First-principles data

When the O-doped Cu Σ11(332) GB (interstitial site 1) is calculated with LDA (SIESTA, on a learned potential's structure, single-ζ), the specific resistance is 0.487 fΩ m².
When a Σ9(114) grain boundary in Cu with S in hole 1 and C in hole 3 and its roomy atom taken out and S for its tight atom is calculated with r²SCAN (our DFT code, on a learned potential's structure), the specific resistance is 1.233 fΩ m².
When a Σ13(320) grain boundary in Cu with substitutional S at the loose site is calculated with r²SCAN (our DFT code, on a learned potential's structure), the specific resistance is 0.726 fΩ m².
When the C-doped Ru (112̄2) GB (interstitial site 1) is calculated with r²SCAN (our DFT code, on a learned potential's structure, transmission mesh ang: 130), the specific resistance is 0.417 fΩ m².
We ran LDA (SIESTA, on a learned potential's structure, single-ζ) on the ruthenium (101̄2) grain boundary co-doped with oxygen (interstitial site 1), carbon (loose substitutional site) and sulfur (tight substitutional site) and found that its specific resistance is 1.045 fΩ m².
When a Σ5(210) grain boundary in Cu with its roomy atom taken out is calculated with LDA (CP2K, on a learned potential's structure, transmission mesh ang: 130), the specific resistance is 0.132 fΩ m².
We ran r²SCAN (CP2K, on a learned potential's structure) on the Σ17(410) Cu GB with C_Cu at the tight site and found that its specific resistance is 0.504 fΩ m².
When a Σ5(310) grain boundary in Mo with O in hole 3 and O for its roomy atom and O for its tight atom is calculated with r²SCAN (CP2K, on a learned potential's structure, mesh ang: 28, transmission mesh ang: 130), the specific resistance is 2.011 fΩ m².
We ran LDA (CP2K, on a learned potential's structure, transmission mesh ang: 130) on the C-doped Mo Σ3(111) GB (substitution at the compact site) and found that its specific resistance is 1.172 fΩ m².
We ran r²SCAN (our DFT code, on a learned potential's structure, lead ang: 30, mesh ang: 28, transmission mesh ang: 130) on a Σ3(112) grain boundary in Mo with its tight atom taken out, in a 2-fold cell and found that its specific resistance is 0.903 fΩ m².
When the (112̄1) grain boundary of ruthenium is calculated with r²SCAN (CP2K, on a learned potential's structure, mesh ang: 28, transmission mesh ang: 130), the specific resistance is 0.414 fΩ m².
We ran r²SCAN (CP2K, on a learned potential's structure, mesh ang: 28, transmission mesh ang: 130) on a (10-13) grain boundary in Ru with F in hole 1 and O for its tight atom and found that its specific resistance is 1.009 fΩ m².
When the second configuration of the (314̄0) grain boundary in ruthenium with oxygen substituted at the open site is calculated with r²SCAN (our DFT code, on a learned potential's structure, mesh ang: 28, transmission mesh ang: 130), the specific resistance is 1.105 fΩ m².
When a Σ5(310) boundary in Co with co-segregated P (interstitial position 2) and B (open substitutional position) is calculated with r²SCAN (our DFT code, mesh ang: 32, transmission mesh ang: 130), the specific resistance is 1.004 fΩ m².
When the Co Σ3(112) GB with interstitial N at site 1 is calculated with r²SCAN (our DFT code, mesh ang: 32, transmission mesh ang: 130), the specific resistance is 0.962 fΩ m².
We ran r²SCAN (CP2K, on a learned potential's structure, mesh ang: 28, transmission mesh ang: 130) on a Σ5(310) tungsten grain boundary with chlorine occupying interstitial position 1 and found that its specific resistance is 1.856 fΩ m².
We ran LDA (SIESTA, on a learned potential's structure, basis: double-ζ polarised, mesh ang: 28, transmission mesh ang: 130) on the C-doped Rh Σ11(113) GB (interstitial site 1) and found that its specific resistance is 0.433 fΩ m².
When a Σ11(113) GB in Rh with substitutional P at the compressed site is calculated with r²SCAN (CP2K, on a learned potential's structure, mesh ang: 28, transmission mesh ang: 130), the specific resistance is 0.596 fΩ m².
When the Cu Σ5(100) twist boundary with O_i at interstitial site 2 and S_Cu at the tight site is calculated with r²SCAN (our DFT code, on a learned potential's structure, transmission mesh ang: 130), the specific resistance is 1.087 fΩ m².
When a (112̄1) GB in Ru with S and O interstitials at sites 1 and 3 respectively is calculated with LDA (CP2K, on a learned potential's structure), the specific resistance is 0.987 fΩ m².
When a Σ5(210) iridium grain boundary with carbon occupying interstitial position 1 is calculated with LDA (CP2K, on a learned potential's structure), the specific resistance is 0.704 fΩ m².
When a Σ11(332) grain boundary in W with B in hole 2 and O in hole 3 and Si for its roomy atom is calculated with LDA (CP2K, on a learned potential's structure, grid ry: 600, mesh ang: 28, transmission mesh ang: 130), the specific resistance is 1.549 fΩ m².
When a Σ13(320) grain boundary in Rh with N for its tight atom is calculated with r²SCAN (CP2K, on a learned potential's structure, mesh ang: 28, transmission mesh ang: 130), the specific resistance is 0.66 fΩ m².